Simulation summary

According to DD-RSH-CAM, W on Nb's site in scheelite LuNbO4 (I41/a) (remark: further charges may be stable) has a transition level ε(+/0) measured from the VBM of 4.37 eV and a transition level ε(+/0) measured down from the CBM of 2.10 eV.